According to rev-vdW-DF2, UPt2In [I4/mmm] (+3% biaxial strain in the (001) plane) has a near-Fermi-level density of states (DOS, window half-width ≈ 0.4 eV) of 1.627 states/eV per atom and a largest single-site spin moment (m_max) of 1.612 μB.
At the HSE03 level, Ag₂AlTe₄Zn [C2] shows a near-Fermi-level density of states (DOS, window half-width ≈ 0.4 eV) of 0.494 states/eV per atom.
At the GGA-PBEsol level, Co5NiSn6 [Cmmm] (on the lattice of Co5NiAl6) shows a near-Fermi-level density of states (DOS, window half-width ≈ 0.4 eV) of 0.614 states/eV per atom.
At the MS-PBEl level, S₅Se₃Sn₂TaTi [Pm] shows a near-Fermi-level density of states (DOS, window half-width ≈ 0.4 eV) of 0.228 states/eV per atom.